Relaxed structures from a DFT study of Sn on Ta's site at the 1/2⟨111⟩ 71° mixed dislocation in Ta (Im-3m)

They can include metastable forms and reference structures, such as a clean host or a free molecule. Learned potentials proposed many of the starting structures, and made any amorphous part.

The defect in the dipole's cell (SnTa413), relaxed in PBEsol with the first 225 atoms held:
414
Lattice="30.8487 0 -0.4737 1.2608 27.9065 0.4453 0 0 8.5265" pbc="T T T"
Ta 18.21 3.347 -0.18
Ta 26.488 3.178 -0.105
Ta 22.396 5.496 -0.124
Ta 30.56 5.538 -0.113
Ta 26.447 7.771 -0.126
Ta 18.468 7.927 -0.065
Ta 14.782 10.532 0.032
Ta 14.874 15.332 0.028
Ta 7.152 10.682 0.148
Ta 10.999 13.112 0.087
Ta 3.541 8.005 0.234
Ta 10.897 8.396 0.165
Ta 4.018 3.467 0.433
Ta 8.194 5.916 0.442
Ta 8.321 1.388 0.553
Ta 16.731 1.161 0.71
Ta 12.544 3.618 0.685
Ta 20.988 3.244 0.791
Ta 25.112 5.465 0.83
Ta 16.938 5.655 0.817
Ta 29.119 7.811 0.797
Ta 29.246 3.231 0.864
Ta 21.11 7.844 0.857
Ta 17.312 10.373 0.935
Ta 13.34 8.198 1.018
Ta 13.573 13.009 0.996
Ta 13.613 17.757 0.997
Ta 9.647 20.142 1.04
Ta 13.698 22.417 1.038
Ta 9.606 24.735 1.019
Ta 5.402 26.893 0.951
Ta 6.077 8.172 1.098
Ta 9.707 10.812 1.052
Ta 9.69 15.467 1.05
Ta 13.751 26.983 1.077
Ta 2.459 5.63 1.303
Ta 2.677 1.157 1.415
Ta 6.875 3.611 1.431
Ta 11.108 1.388 1.567
Ta 19.551 1.027 1.691
Ta 15.388 3.482 1.689
Ta 11.217 5.923 1.664
Ta 23.741 3.183 1.763
Ta 27.831 5.48 1.782
Ta 19.676 5.563 1.765
Ta 23.771 7.785 1.788
Ta 19.88 10.25 1.843
Ta 15.867 8.04 1.885
Ta 8.526 8.387 1.937
Ta 16.119 12.861 1.906
Ta 16.213 17.662 1.913
Ta 8.203 26.988 1.936
Ta 12.26 10.707 1.957
Ta 8.401 13.1 2.016
Ta 12.291 15.434 1.957
Ta 8.356 17.796 2.011
Ta 12.322 20.127 1.968
Ta 16.417 22.349 1.992
Ta 8.263 22.433 1.974
Ta 12.353 24.729 1.994
Ta 4.626 10.489 2.079
Ta 16.543 26.885 2.065
Ta 0.925 7.888 2.187
Ta 1.184 3.33 2.306
Ta 5.258 5.752 2.266
Ta 5.515 1.293 2.397
Ta 9.711 3.66 2.478
Ta 13.907 1.295 2.568
Ta 26.488 3.178 2.737
Ta 18.21 3.347 2.662
Ta 22.396 5.496 2.718
Ta 30.56 5.538 2.73
Ta 14.147 5.773 2.69
Ta 26.447 7.771 2.716
Ta 18.468 7.927 2.778
Ta 14.782 10.532 2.874
Ta 10.998 13.112 2.929
Ta 14.874 15.332 2.871
Ta 10.988 17.809 2.925
Ta 14.983 20.069 2.899
Ta 10.982 22.448 2.926
Ta 6.848 24.683 2.892
Ta 10.978 27.022 2.926
Ta 10.897 8.396 3.007
Ta 7.152 10.682 2.99
Ta 15.106 24.668 2.965
Ta 3.541 8.005 3.076
Ta 4.018 3.467 3.275
Ta 8.194 5.916 3.284
Ta 8.321 1.388 3.396
Ta 12.544 3.618 3.527
Ta 16.731 1.161 3.552
Ta 20.988 3.244 3.633
Ta 29.119 7.81 3.639
Ta 29.246 3.231 3.706
Ta 25.112 5.465 3.672
Ta 16.938 5.655 3.659
Ta 21.11 7.844 3.699
Ta 17.312 10.373 3.777
Ta 13.573 13.009 3.838
Ta 13.613 17.757 3.839
Ta 5.402 26.893 3.793
Ta 6.078 8.172 3.94
Ta 13.341 8.199 3.86
Ta 9.707 10.812 3.894
Ta 9.69 15.466 3.893
Ta 9.647 20.142 3.882
Ta 13.698 22.417 3.88
Ta 9.606 24.735 3.861
Ta 13.751 26.983 3.919
Ta 2.459 5.63 4.145
Ta 2.677 1.157 4.257
Ta 6.875 3.611 4.273
Ta 11.108 1.388 4.409
Ta 19.551 1.027 4.533
Ta 15.388 3.482 4.531
Ta 11.216 5.923 4.506
Ta 23.74 3.183 4.605
Ta 27.831 5.48 4.624
Ta 19.676 5.563 4.607
Ta 23.771 7.785 4.63
Ta 15.867 8.04 4.727
Ta 19.88 10.25 4.685
Ta 16.119 12.861 4.748
Ta 8.527 8.387 4.779
Ta 12.26 10.707 4.799
Ta 12.291 15.434 4.799
Ta 16.213 17.662 4.755
Ta 12.322 20.127 4.81
Ta 16.417 22.349 4.834
Ta 8.263 22.433 4.816
Ta 12.353 24.729 4.836
Ta 8.203 26.988 4.778
Ta 4.626 10.489 4.921
Ta 8.401 13.1 4.858
Ta 8.356 17.796 4.853
Ta 16.543 26.885 4.907
Ta 0.925 7.888 5.029
Ta 1.184 3.33 5.148
Ta 5.258 5.752 5.108
Ta 5.515 1.293 5.239
Ta 9.711 3.66 5.32
Ta 13.907 1.295 5.41
Ta 18.21 3.347 5.504
Ta 14.147 5.773 5.532
Ta 26.488 3.178 5.58
Ta 22.396 5.496 5.561
Ta 30.56 5.538 5.572
Ta 26.447 7.771 5.558
Ta 18.468 7.927 5.62
Ta 14.782 10.532 5.716
Ta 14.874 15.332 5.713
Ta 14.984 20.069 5.741
Ta 6.848 24.683 5.734
Ta 10.897 8.396 5.849
Ta 7.152 10.682 5.833
Ta 10.999 13.113 5.771
Ta 10.988 17.809 5.767
Ta 10.982 22.448 5.768
Ta 15.106 24.668 5.807
Ta 10.978 27.022 5.768
Ta 3.541 8.005 5.918
Ta 4.018 3.467 6.117
Ta 8.194 5.916 6.127
Ta 8.321 1.388 6.238
Ta 16.731 1.161 6.394
Ta 12.544 3.618 6.369
Ta 20.988 3.244 6.476
Ta 29.246 3.231 6.548
Ta 25.112 5.465 6.514
Ta 16.938 5.655 6.501
Ta 21.11 7.843 6.541
Ta 29.119 7.811 6.482
Ta 17.312 10.373 6.619
Ta 5.402 26.893 6.635
Ta 13.341 8.198 6.702
Ta 9.707 10.812 6.736
Ta 13.573 13.009 6.68
Ta 9.69 15.467 6.735
Ta 13.613 17.757 6.681
Ta 9.647 20.142 6.724
Ta 13.698 22.417 6.722
Ta 9.606 24.735 6.703
Ta 6.077 8.172 6.782
Ta 13.751 26.983 6.761
Ta 2.459 5.63 6.987
Ta 2.677 1.157 7.099
Ta 6.875 3.611 7.115
Ta 11.108 1.388 7.251
Ta 11.217 5.923 7.347
Ta 19.551 1.027 7.376
Ta 23.741 3.183 7.447
Ta 15.388 3.482 7.373
Ta 19.676 5.563 7.45
Ta 27.831 5.48 7.467
Ta 23.771 7.785 7.473
Ta 19.88 10.25 7.527
Ta 15.867 8.04 7.57
Ta 8.527 8.387 7.621
Ta 12.26 10.707 7.641
Ta 16.119 12.861 7.591
Ta 12.291 15.434 7.642
Ta 16.213 17.662 7.598
Ta 8.203 26.988 7.62
Ta 8.401 13.1 7.7
Ta 8.356 17.796 7.695
Ta 12.322 20.127 7.653
Ta 16.417 22.349 7.676
Ta 8.263 22.433 7.659
Ta 12.353 24.729 7.678
Ta 16.543 26.885 7.75
Ta 4.626 10.49 7.763
Ta 0.925 7.888 7.871
Ta 1.184 3.33 7.99
Ta 5.258 5.752 7.95
Ta 5.515 1.293 8.081
Ta 9.712 3.66 8.162
Ta 13.907 1.295 8.252
Ta 14.147 5.772 8.374
Ta 10.988 17.809 8.61
Ta 14.983 20.069 8.584
Ta 10.982 22.448 8.611
Ta 6.848 24.683 8.577
Ta 15.106 24.668 8.65
Ta 10.978 27.022 8.611
Ta 22.344 0.929 -0.165
Ta 30.352 10.191 -0.191
Ta 30.261 14.945 -0.194
Ta 22.48 10.155 -0.083
Ta 26.403 12.445 -0.138
Ta 22.52 14.909 -0.087
Ta 26.366 17.059 -0.116
Ta 30.131 19.737 -0.113
Ta 30.689 1.019 -0.036
Ta 18.661 12.713 -0.027
Ta 7.095 15.405 0.149
Ta 19.143 22.261 0.097
Ta 3.282 12.797 0.21
Ta 23.529 24.302 0.224
Ta 19.358 26.754 0.203
Ta 27.774 26.522 0.356
Ta 27.906 22.006 0.476
Ta 25.225 19.533 0.715
Ta 25.117 0.89 0.827
Ta 25.104 10.102 0.831
Ta 29 12.503 0.769
Ta 25.079 14.773 0.836
Ta 28.949 17.229 0.772
Ta 21.217 12.583 0.883
Ta 17.432 15.198 0.939
Ta 21.314 17.383 0.88
Ta 17.62 19.983 0.977
Ta 5.541 22.379 1.029
Ta 1.23 24.444 0.959
Ta 5.83 12.967 1.113
Ta 5.747 17.716 1.108
Ta 21.919 22.143 1.057
Ta 17.877 24.568 1.092
Ta 2.086 10.318 1.183
Ta 1.967 15.108 1.183
Ta 1.778 19.905 1.176
Ta 22.184 26.622 1.186
Ta 26.387 24.247 1.272
Ta 30.576 26.618 1.362
Ta 30.841 22.154 1.505
Ta 27.734 10.117 1.746
Ta 27.687 14.823 1.736
Ta 31.468 17.424 1.677
Ta 27.892 0.926 1.821
Ta 23.8 12.479 1.8
Ta 19.975 15.05 1.848
Ta 23.846 17.222 1.787
Ta 27.588 19.54 1.829
Ta 20.217 19.869 1.867
Ta 4.063 24.586 1.929
Ta 0.729 12.632 2.147
Ta 4.517 15.274 2.086
Ta 4.338 20.023 2.055
Ta 24.844 21.993 2.06
Ta 20.693 24.436 2.064
Ta 24.99 26.521 2.184
Ta 29.224 24.303 2.322
Ta 30.266 14.933 2.649
Ta 22.344 0.928 2.677
Ta 30.352 10.192 2.651
Ta 26.403 12.45 2.704
Ta 26.393 17.12 2.713
Ta 22.736 19.721 2.726
Ta 30.016 19.731 2.699
Ta 30.692 1.021 2.807
Ta 22.479 10.154 2.759
Ta 18.66 12.712 2.815
Ta 22.521 14.912 2.757
Ta 18.778 17.536 2.819
Ta 2.566 26.757 2.817
Ta 2.79 22.288 2.936
Ta 19.148 22.259 2.937
Ta 7.093 15.404 2.991
Ta 6.981 20.103 2.963
Ta 19.36 26.753 3.046
Ta 3.281 12.798 3.052
Ta 3.164 17.587 3.057
Ta 23.544 24.295 3.065
Ta 27.775 26.525 3.201
Ta 27.892 22.002 3.3
Ta 28.996 12.505 3.612
Ta 28.936 17.227 3.606
Ta 25.185 19.527 3.557
Ta 25.115 0.892 3.67
Ta 25.104 10.104 3.674
Ta 21.218 12.581 3.727
Ta 25.092 14.804 3.666
Ta 21.311 17.378 3.72
Ta 17.433 15.198 3.781
Ta 17.619 19.983 3.816
Ta 1.224 24.44 3.798
Ta 21.933 22.152 3.898
Ta 5.538 22.378 3.873
Ta 17.878 24.567 3.934
Ta 2.087 10.314 4.024
Ta 5.83 12.967 3.955
Ta 1.964 15.116 4.025
Ta 5.744 17.717 3.951
Ta 1.718 19.904 4.011
Ta 22.188 26.618 4.028
Ta 26.385 24.252 4.116
Ta 30.577 26.617 4.205
Ta 30.834 22.143 4.351
Ta 31.46 17.424 4.528
Ta 27.735 10.117 4.586
Ta 23.799 12.482 4.64
Ta 27.691 14.822 4.583
Ta 23.835 17.217 4.635
Ta 27.891 0.925 4.664
Ta 19.976 15.051 4.689
Ta 27.532 19.537 4.659
Ta 20.214 19.871 4.714
Ta 4.058 24.584 4.769
Ta 4.517 15.274 4.926
Ta 4.324 20.025 4.894
Ta 24.864 21.997 4.918
Ta 20.691 24.44 4.905
Ta 0.73 12.63 4.988
Ta 24.989 26.526 5.026
Ta 29.222 24.306 5.16
Ta 22.345 0.929 5.52
Ta 30.352 10.19 5.494
Ta 26.4 12.447 5.547
Ta 30.277 14.906 5.476
Ta 26.375 17.116 5.549
Ta 30.005 19.728 5.548
Ta 30.69 1.02 5.649
Ta 22.481 10.157 5.601
Ta 22.522 14.905 5.599
Ta 22.71 19.715 5.564
Ta 18.66 12.713 5.657
Ta 18.778 17.536 5.662
Ta 2.564 26.757 5.659
Ta 7.094 15.406 5.833
Ta 6.976 20.103 5.804
Ta 2.795 22.282 5.776
Ta 19.145 22.26 5.781
Ta 3.282 12.799 5.895
Ta 3.163 17.592 5.895
Ta 23.536 24.301 5.905
Ta 19.358 26.755 5.887
Ta 27.771 26.525 6.046
Ta 27.887 22.009 6.125
Ta 28.974 17.168 6.431
Ta 25.153 19.557 6.406
Ta 25.116 0.89 6.513
Ta 25.104 10.103 6.516
Ta 28.998 12.501 6.453
Ta 25.095 14.81 6.51
Ta 21.218 12.581 6.568
Ta 17.432 15.198 6.623
Ta 21.306 17.375 6.566
Ta 1.226 24.441 6.64
Ta 17.618 19.982 6.66
Ta 21.909 22.148 6.74
Ta 5.539 22.378 6.713
Ta 5.83 12.968 6.796
Ta 5.744 17.716 6.792
Ta 1.712 19.908 6.844
Ta 17.878 24.569 6.776
Ta 2.086 10.316 6.867
Ta 1.969 15.111 6.869
Ta 26.377 24.237 6.946
Ta 22.183 26.622 6.869
Ta 30.573 26.612 7.048
Ta 30.844 22.151 7.189
Ta 27.735 10.117 7.429
Ta 27.689 14.798 7.424
Ta 31.48 17.423 7.369
Ta 27.891 0.923 7.504
Ta 23.8 12.482 7.478
Ta 19.975 15.049 7.532
Ta 23.839 17.225 7.472
Sn 27.618 19.466 7.504
Ta 20.213 19.872 7.56
Ta 4.06 24.584 7.612
Ta 4.335 20.025 7.728
Ta 20.689 24.439 7.747
Ta 0.729 12.633 7.836
Ta 4.519 15.273 7.768
Ta 24.764 22.029 7.755
Ta 24.99 26.521 7.866
Ta 29.21 24.287 8.011
Ta 22.757 19.72 8.42
Ta 18.781 17.536 8.505
Ta 2.566 26.756 8.501
Ta 6.982 20.103 8.647
Ta 2.806 22.291 8.616
Ta 3.176 17.581 8.735

The defect in the dipole's cell (SnTa413), relaxed in PBEsol with the first 219 atoms held:
414
Lattice="30.8487 0 -0.4737 1.2608 27.9065 0.4453 0 0 8.5265" pbc="T T T"
Ta 30.353 10.195 -0.191
Ta 30.56 5.538 -0.113
Ta 26.447 7.771 -0.126
Ta 18.468 7.927 -0.065
Ta 22.48 10.155 -0.084
Ta 30.692 1.021 -0.037
Ta 14.782 10.532 0.032
Ta 7.152 10.682 0.148
Ta 10.999 13.112 0.087
Ta 7.092 15.407 0.147
Ta 3.541 8.005 0.234
Ta 10.897 8.396 0.165
Ta 3.28 12.8 0.208
Ta 4.018 3.467 0.433
Ta 8.194 5.916 0.442
Ta 8.321 1.388 0.553
Ta 12.544 3.618 0.685
Ta 25.112 5.465 0.83
Ta 16.938 5.655 0.817
Ta 29.119 7.811 0.797
Ta 25.105 10.104 0.831
Ta 29 12.507 0.767
Ta 29.246 3.231 0.864
Ta 21.11 7.844 0.857
Ta 17.312 10.373 0.935
Ta 13.34 8.198 1.018
Ta 13.573 13.009 0.996
Ta 9.647 20.142 1.04
Ta 5.534 22.376 1.026
Ta 9.606 24.735 1.019
Ta 5.402 26.893 0.951
Ta 6.077 8.172 1.098
Ta 9.707 10.812 1.052
Ta 5.829 12.969 1.112
Ta 9.69 15.467 1.05
Ta 5.74 17.719 1.105
Ta 2.086 10.318 1.183
Ta 1.963 15.114 1.179
Ta 2.459 5.63 1.303
Ta 2.677 1.157 1.415
Ta 6.875 3.611 1.431
Ta 11.108 1.388 1.567
Ta 11.217 5.923 1.664
Ta 27.736 10.117 1.745
Ta 27.831 5.48 1.782
Ta 23.771 7.785 1.788
Ta 19.88 10.25 1.843
Ta 15.867 8.04 1.885
Ta 8.526 8.387 1.937
Ta 4.061 24.584 1.924
Ta 8.203 26.988 1.936
Ta 12.26 10.707 1.957
Ta 8.401 13.1 2.016
Ta 12.291 15.434 1.957
Ta 8.356 17.796 2.011
Ta 4.319 20.026 2.043
Ta 8.263 22.433 1.974
Ta 4.626 10.489 2.079
Ta 0.728 12.636 2.148
Ta 4.515 15.278 2.082
Ta 0.925 7.888 2.187
Ta 1.184 3.33 2.306
Ta 5.258 5.752 2.266
Ta 5.515 1.293 2.397
Ta 9.711 3.66 2.478
Ta 30.56 5.538 2.73
Ta 14.147 5.773 2.69
Ta 26.447 7.771 2.716
Ta 30.353 10.195 2.651
Ta 30.692 1.021 2.806
Ta 18.468 7.927 2.778
Ta 22.48 10.155 2.758
Ta 2.568 26.757 2.815
Ta 14.782 10.532 2.874
Ta 10.998 13.112 2.929
Ta 10.988 17.809 2.925
Ta 2.786 22.284 2.927
Ta 6.848 24.683 2.892
Ta 10.978 27.022 2.926
Ta 10.897 8.396 3.007
Ta 7.152 10.682 2.99
Ta 7.092 15.407 2.989
Ta 3.157 17.596 3.046
Ta 6.974 20.103 2.959
Ta 3.541 8.005 3.076
Ta 3.28 12.8 3.051
Ta 4.018 3.467 3.275
Ta 8.194 5.916 3.284
Ta 8.321 1.388 3.396
Ta 12.544 3.618 3.527
Ta 29.119 7.81 3.639
Ta 29 12.507 3.609
Ta 29.246 3.231 3.706
Ta 25.112 5.465 3.672
Ta 16.938 5.655 3.659
Ta 21.11 7.844 3.699
Ta 25.105 10.104 3.673
Ta 17.312 10.373 3.777
Ta 13.573 13.009 3.838
Ta 5.402 26.893 3.793
Ta 6.078 8.172 3.94
Ta 13.341 8.199 3.86
Ta 9.707 10.812 3.894
Ta 9.69 15.466 3.893
Ta 5.74 17.719 3.947
Ta 9.647 20.142 3.882
Ta 5.534 22.376 3.869
Ta 9.606 24.735 3.861
Ta 2.086 10.318 4.026
Ta 5.829 12.969 3.954
Ta 1.963 15.114 4.021
Ta 2.459 5.63 4.145
Ta 2.677 1.157 4.257
Ta 6.875 3.611 4.273
Ta 11.108 1.388 4.409
Ta 11.216 5.923 4.506
Ta 27.831 5.48 4.624
Ta 23.771 7.785 4.63
Ta 27.736 10.117 4.587
Ta 15.867 8.04 4.727
Ta 19.88 10.25 4.685
Ta 8.527 8.387 4.779
Ta 12.26 10.707 4.799
Ta 12.291 15.434 4.799
Ta 8.263 22.433 4.816
Ta 4.061 24.584 4.767
Ta 8.203 26.988 4.778
Ta 4.626 10.489 4.921
Ta 8.401 13.1 4.858
Ta 4.515 15.278 4.924
Ta 8.356 17.796 4.853
Ta 4.319 20.026 4.885
Ta 0.925 7.888 5.029
Ta 0.728 12.636 4.99
Ta 1.184 3.33 5.148
Ta 5.258 5.752 5.108
Ta 5.515 1.293 5.239
Ta 9.711 3.66 5.32
Ta 14.147 5.773 5.532
Ta 30.353 10.195 5.493
Ta 30.692 1.021 5.648
Ta 30.56 5.538 5.572
Ta 26.447 7.771 5.558
Ta 18.468 7.927 5.62
Ta 22.48 10.155 5.601
Ta 14.782 10.532 5.716
Ta 6.848 24.683 5.734
Ta 2.568 26.757 5.657
Ta 10.897 8.396 5.849
Ta 7.152 10.682 5.833
Ta 10.999 13.113 5.771
Ta 7.092 15.407 5.831
Ta 10.988 17.809 5.767
Ta 6.974 20.103 5.801
Ta 2.786 22.284 5.769
Ta 10.978 27.022 5.768
Ta 3.541 8.005 5.918
Ta 3.28 12.8 5.893
Ta 3.157 17.596 5.889
Ta 4.018 3.467 6.117
Ta 8.194 5.916 6.127
Ta 8.321 1.388 6.238
Ta 12.544 3.618 6.369
Ta 29.246 3.231 6.548
Ta 25.112 5.465 6.514
Ta 16.938 5.655 6.501
Ta 21.11 7.843 6.541
Ta 29.119 7.811 6.482
Ta 25.105 10.104 6.515
Ta 29 12.507 6.451
Ta 17.312 10.373 6.619
Ta 5.402 26.893 6.635
Ta 13.341 8.198 6.702
Ta 9.707 10.812 6.736
Ta 13.573 13.009 6.68
Ta 9.69 15.467 6.735
Ta 9.647 20.142 6.724
Ta 5.534 22.376 6.711
Ta 9.606 24.735 6.703
Ta 6.077 8.172 6.782
Ta 5.829 12.969 6.796
Ta 5.74 17.719 6.789
Ta 2.086 10.318 6.868
Ta 1.963 15.114 6.864
Ta 2.459 5.63 6.987
Ta 2.677 1.157 7.099
Ta 6.875 3.611 7.115
Ta 11.108 1.388 7.251
Ta 11.217 5.923 7.347
Ta 27.736 10.117 7.43
Ta 27.831 5.48 7.467
Ta 23.771 7.785 7.473
Ta 19.88 10.25 7.527
Ta 15.867 8.04 7.57
Ta 8.527 8.387 7.621
Ta 12.26 10.707 7.641
Ta 12.291 15.434 7.642
Ta 4.061 24.584 7.609
Ta 8.203 26.988 7.62
Ta 8.401 13.1 7.7
Ta 8.356 17.796 7.695
Ta 4.319 20.026 7.727
Ta 8.263 22.433 7.659
Ta 4.626 10.49 7.763
Ta 0.728 12.636 7.832
Ta 4.515 15.278 7.767
Ta 0.925 7.888 7.871
Ta 1.184 3.33 7.99
Ta 5.258 5.752 7.95
Ta 5.515 1.293 8.081
Ta 9.712 3.66 8.162
Ta 14.147 5.772 8.374
Ta 2.568 26.757 8.5
Ta 10.988 17.809 8.61
Ta 6.974 20.103 8.643
Ta 2.786 22.284 8.612
Ta 6.848 24.683 8.577
Ta 10.978 27.022 8.611
Ta 3.157 17.596 8.731
Ta 22.342 0.942 -0.154
Ta 18.21 3.349 -0.176
Ta 30.264 14.945 -0.199
Ta 26.49 3.181 -0.105
Ta 22.396 5.497 -0.123
Ta 26.402 12.446 -0.139
Ta 22.516 14.899 -0.084
Ta 18.659 12.708 -0.027
Ta 14.87 15.329 0.028
Ta 19.108 22.238 0.092
Ta 23.612 24.361 0.214
Ta 19.37 26.74 0.218
Ta 27.786 26.532 0.367
Ta 27.914 22.003 0.478
Ta 16.729 1.163 0.711
Ta 25.165 19.505 0.738
Ta 25.119 0.894 0.838
Ta 20.988 3.248 0.795
Ta 25.094 14.8 0.825
Ta 28.939 17.235 0.76
Ta 21.218 12.578 0.883
Ta 17.429 15.193 0.936
Ta 21.301 17.373 0.869
Ta 13.608 17.756 0.998
Ta 17.61 19.971 0.977
Ta 13.698 22.419 1.044
Ta 1.233 24.448 0.956
Sn 21.985 22.169 1.139
Ta 17.888 24.562 1.108
Ta 13.752 26.983 1.08
Ta 1.702 19.909 1.152
Ta 22.189 26.619 1.201
Ta 26.402 24.264 1.286
Ta 30.585 26.624 1.362
Ta 30.842 22.163 1.489
Ta 19.555 1.039 1.698
Ta 15.386 3.483 1.692
Ta 27.692 14.814 1.737
Ta 31.464 17.427 1.675
Ta 27.894 0.928 1.823
Ta 23.741 3.187 1.765
Ta 19.676 5.564 1.767
Ta 23.801 12.478 1.796
Ta 19.973 15.046 1.843
Ta 23.822 17.21 1.789
Ta 27.541 19.538 1.811
Ta 16.117 12.858 1.907
Ta 16.204 17.659 1.91
Ta 20.194 19.845 1.862
Ta 12.318 20.127 1.968
Ta 16.42 22.345 1.993
Ta 12.353 24.731 1.996
Ta 25.045 21.992 2.135
Ta 20.658 24.517 2.141
Ta 16.54 26.885 2.071
Ta 24.979 26.52 2.195
Ta 29.231 24.312 2.329
Ta 13.904 1.297 2.571
Ta 30.263 14.946 2.642
Ta 30.005 19.745 2.646
Ta 22.344 0.935 2.687
Ta 26.487 3.178 2.738
Ta 18.211 3.349 2.666
Ta 22.396 5.497 2.72
Ta 26.401 12.448 2.703
Ta 26.385 17.1 2.694
Ta 22.757 19.715 2.731
Ta 18.659 12.71 2.815
Ta 22.52 14.904 2.755
Ta 18.765 17.519 2.818
Ta 14.87 15.329 2.87
Ta 14.976 20.069 2.899
Ta 10.982 22.449 2.926
Ta 19.14 22.252 2.958
Ta 15.109 24.666 2.972
Ta 23.548 24.297 3.088
Ta 19.34 26.784 3.071
Ta 27.776 26.53 3.208
Ta 27.935 22.004 3.321
Ta 16.729 1.165 3.56
Ta 20.988 3.246 3.638
Ta 28.939 17.235 3.602
Ta 25.188 19.494 3.592
Ta 25.116 0.892 3.673
Ta 21.219 12.58 3.725
Ta 25.095 14.798 3.664
Ta 21.307 17.386 3.706
Ta 17.43 15.195 3.781
Ta 13.61 17.757 3.841
Ta 17.622 19.979 3.815
Ta 1.231 24.448 3.799
Ta 13.695 22.418 3.881
Ta 17.893 24.563 3.945
Ta 13.752 26.982 3.923
Ta 1.7 19.908 3.994
Ta 21.945 22.144 3.998
Ta 22.191 26.612 4.039
Ta 26.379 24.253 4.127
Ta 30.58 26.621 4.206
Ta 30.84 22.163 4.332
Ta 19.556 1.026 4.544
Ta 15.386 3.483 4.535
Ta 31.465 17.425 4.516
Ta 23.741 3.186 4.606
Ta 19.676 5.564 4.609
Ta 23.803 12.477 4.639
Ta 27.692 14.814 4.579
Ta 23.834 17.191 4.634
Ta 27.893 0.928 4.664
Ta 16.118 12.858 4.748
Ta 19.973 15.047 4.682
Ta 27.566 19.527 4.655
Ta 20.22 19.865 4.702
Ta 16.209 17.66 4.751
Ta 12.318 20.128 4.81
Ta 16.412 22.345 4.839
Ta 12.353 24.73 4.838
Ta 24.868 21.985 4.949
Ta 16.543 26.881 4.915
Ta 20.704 24.428 4.955
Ta 24.992 26.531 5.039
Ta 29.22 24.301 5.171
Ta 13.906 1.294 5.413
Ta 22.339 0.928 5.526
Ta 18.21 3.348 5.509
Ta 26.403 12.445 5.545
Ta 30.264 14.944 5.484
Ta 26.388 17.101 5.54
Ta 30.014 19.743 5.493
Ta 26.49 3.181 5.58
Ta 22.395 5.497 5.561
Ta 22.517 14.899 5.6
Ta 22.748 19.702 5.561
Ta 18.66 12.708 5.656
Ta 14.87 15.33 5.712
Ta 18.773 17.523 5.656
Ta 14.979 20.065 5.742
Ta 19.164 22.235 5.794
Ta 10.981 22.449 5.769
Ta 15.116 24.665 5.815
Ta 23.55 24.285 5.924
Ta 19.358 26.757 5.901
Ta 27.779 26.524 6.048
Ta 27.903 21.993 6.16
Ta 16.733 1.158 6.402
Ta 28.943 17.231 6.445
Ta 25.191 19.508 6.433
Ta 25.118 0.897 6.515
Ta 20.987 3.245 6.479
Ta 25.096 14.799 6.508
Ta 21.219 12.578 6.567
Ta 17.427 15.187 6.621
Ta 21.315 17.365 6.558
Ta 1.231 24.447 6.641
Ta 13.608 17.756 6.682
Ta 17.611 19.975 6.66
Ta 13.698 22.418 6.723
Ta 1.703 19.909 6.836
Ta 21.952 22.124 6.759
Ta 17.904 24.55 6.797
Ta 13.754 26.981 6.763
Ta 22.184 26.608 6.89
Ta 26.379 24.258 6.973
Ta 30.581 26.622 7.046
Ta 30.84 22.162 7.176
Ta 19.552 1.028 7.386
Ta 23.741 3.187 7.449
Ta 15.389 3.48 7.376
Ta 27.693 14.813 7.423
Ta 31.465 17.426 7.359
Ta 27.895 0.93 7.506
Ta 19.675 5.564 7.451
Ta 23.802 12.476 7.481
Ta 19.969 15.043 7.525
Ta 23.841 17.183 7.471
Ta 27.56 19.526 7.501
Ta 20.19 19.815 7.522
Ta 16.118 12.859 7.591
Ta 16.204 17.655 7.594
Ta 12.317 20.128 7.653
Ta 16.396 22.343 7.672
Ta 12.353 24.73 7.68
Ta 24.938 21.987 7.785
Ta 20.721 24.425 7.794
Ta 16.547 26.881 7.757
Ta 25.007 26.56 7.869
Ta 29.228 24.304 8.012
Ta 13.906 1.294 8.255
Ta 30.013 19.742 8.336
Ta 26.391 17.097 8.38
Ta 22.726 19.687 8.39
Ta 18.771 17.521 8.504
Ta 14.975 20.066 8.585
Ta 10.981 22.449 8.61
Ta 15.109 24.669 8.657
